Computed values

Task: estimate the HSE06 result for KFeAlH6 (#149) (using the KOsAlH6 cell parameters).
Answer: calculated minimum direct band gap 3.481 eV

Q: What does r2SCAN+rVV10 give for MnS6F2 (C2/m) (spins ferromagnetic)?
A: The total magnetic moment per atom is 0.56 μ_B/atom.

Q: What does GW (G₀W₀@r2SCAN) give for C2N2 (Pbca) (+2% biaxial strain in the (001) plane, other dimensions held)?
A: The calculated band gap E_g is 9.22 eV.

Q: What does LDA give for Cr4Mn2CAs (#164)?
A: The N(E) within ~0.2 eV of E_F is 1.058 states/eV per atom.